DFT results

BEEF-vdW run on 1T-HfTe2 (P-3m1, #164), silver at the hafnium position, 1 in 9 finished: substitution energy = 3.18 eV
LDA run on Zr3S3Se2Te (P3m1), Sc substituting for Zr (next to 6 S), 1 in 12 (remark: doubtful: it includes the strain energy of another functional's geometry) finished: substitution energy = -0.05 eV